First-principles data

At the optB88-vdW level, Mn5Ni (Amm2) (+2% uniaxial strain along [010]) shows an electronic DOS in a window of about ±0.2 eV centered on the Fermi energy of 1.350 states/eV per atom.
At the HSE level, Co4 Sn1 U1 (F-43m) (+1.5% uniaxial strain along [111]) shows an electronic DOS in a window of about ±0.2 eV centered on the Fermi energy of 0.535 states/eV per atom, an energy relative to the unstrained structure of 2.110 meV per atom and a tension-positive uniaxial stress of 3.317 GPa.
At the GGA-PBEsol level, Zr2GeC MAX phase (P63/mmc) shows an electronic DOS in a window of about ±0.2 eV centered on the Fermi energy of 0.353 states/eV per atom.
At the r²SCAN level, YNb2Ru3 (P4/mmm) shows an electronic DOS in a window of about ±0.2 eV centered on the Fermi energy of 0.790 states/eV per atom.
According to revTPSS, N3 Ti1 V1 Zr1 (P3m1) (+2.4% biaxial strain in the (0001) plane, other dimensions held) has an electronic DOS in a window of about ±0.2 eV centered on the Fermi energy of 0.560 states/eV per atom, an energy relative to the unstrained structure of 20.00 meV per atom and an average in-plane stress (σ_xx + σ_yy)/2 (tensile > 0) of 13.52 GPa.
According to mBEEF, Hf2 N3 W2 (Imm2) has an electronic DOS in a window of about ±0.2 eV centered on the Fermi energy of 0.498 states/eV per atom.
At the HSE03 level, Al4 Co2 Mn1 (I4mm) (remark: not the ground state; doubtful) shows an electronic DOS in a window of about ±0.2 eV centered on the Fermi energy of 0.489 states/eV per atom.
At the HSE level, C15 ScIr2 (Fd-3m) shows an electronic DOS in a window of about ±0.2 eV centered on the Fermi energy of 0.470 states/eV per atom.
According to r²SCAN, Co4 Fe2 Mn1 Pt2 (P3m1) has an electronic DOS in a window of about ±0.2 eV centered on the Fermi energy of 0.757 states/eV per atom, a near-E_F spin polarization of -57.64 % and a largest atomic spin magnetic moment of 3.264 μ_B.
According to r²SCAN, Al2 Co1 Pd6 (Fmmm) (remark: doubtful) has an electronic DOS in a window of about ±0.2 eV centered on the Fermi energy of 0.706 states/eV per atom and a near-E_F spin polarization of -58.22 %.
According to HSE, La1 Lu1 P2 (R-3m) has an electronic DOS in a window of about ±0.2 eV centered on the Fermi energy of 0.043 states/eV per atom.
According to GGA-PBEsol, Fe1 Ir1 Nb1 Ni1 (Pmmm) has an electronic DOS in a window of about ±0.2 eV centered on the Fermi energy of 0.597 states/eV per atom, an average band velocity magnitude at E_F of 3.584 10⁵ m/s, a near-E_F spin polarization of -46.52 %, a largest atomic spin magnetic moment of 1.727 μ_B, a MAE (positive for easy axis) of 0.059 meV per atom and a MAE per unit volume (positive for easy-axis anisotropy) of 0.727 MJ/m³.
According to HSE, LaGaAsBi (C2221) (at 2 GPa) (remark: doubtful: the k-mesh, or the interpolation on it, may be too coarse) has an electronic DOS in a window of about ±0.2 eV centered on the Fermi energy of 0.016 states/eV per atom.
At the r²SCAN level, Ir1 Pt2 Si4 (C2/m) shows an electronic DOS in a window of about ±0.2 eV centered on the Fermi energy of 0.227 states/eV per atom.
According to rSCAN, Ba1 F1 In1 Si1 (P4/nmm) has an electronic DOS in a window of about ±0.2 eV centered on the Fermi energy of 0.102 states/eV per atom.
According to MS1, Po1 Zr1 (P63/mmc) (+1.5% uniaxial strain along [1-100], other dimensions held) has an electronic DOS in a window of about ±0.2 eV centered on the Fermi energy of 0.318 states/eV per atom, an energy relative to the unstrained structure of 1.959 meV per atom and a tension-positive uniaxial stress of 1.747 GPa.
At the GGA-PBEsol level, Mo6 Nb1 (R-3m) shows an electronic DOS in a window of about ±0.2 eV centered on the Fermi energy of 0.518 states/eV per atom.
At the DFT-LDA level, Hf1 S1 Te1 (P3m1) shows an electronic DOS in a window of about ±0.2 eV centered on the Fermi energy of 0.233 states/eV per atom.
According to rMS-RPBEl, B2 Co2 La1 O3 Y2 (I4/mmm) (+1% biaxial strain in the (001) plane, other dimensions held) has an electronic DOS in a window of about ±0.2 eV centered on the Fermi energy of 0.292 states/eV per atom.
At the SCAN+rVV10 level, Ag2 Au1 In1 (P4/mmm) shows an electronic DOS in a window of about ±0.2 eV centered on the Fermi energy of 0.267 states/eV per atom and an average band velocity magnitude at E_F of 13.10 10⁵ m/s.
At the r2SCAN+SOC level, Co2 Ni1 Rh1 W2 (C2) (+1.6% biaxial strain in the (001) plane) shows an electronic DOS in a window of about ±0.2 eV centered on the Fermi energy of 0.969 states/eV per atom, an energy relative to the unstrained structure of 10.62 meV per atom and an average in-plane stress (σ_xx + σ_yy)/2 (tensile > 0) of 8.059 GPa.
According to GGA-PBEsol, As1 Co2 O6 (P-31m) has an electronic DOS in a window of about ±0.2 eV centered on the Fermi energy of 0.602 states/eV per atom, a near-E_F spin polarization of -58.61 % and a largest atomic spin magnetic moment of 0.348 μ_B.
According to DFT-LDA, Au1 Sc1 Te2 (R-3m) (on the lattice of ScInTe2) has an electronic DOS in a window of about ±0.2 eV centered on the Fermi energy of 0.382 states/eV per atom and an average band velocity magnitude at E_F of 3.454 10⁵ m/s.
According to LAK, Co1 O3 Pd1 (R3c) has an electronic DOS in a window of about ±0.2 eV centered on the Fermi energy of 0.611 states/eV per atom.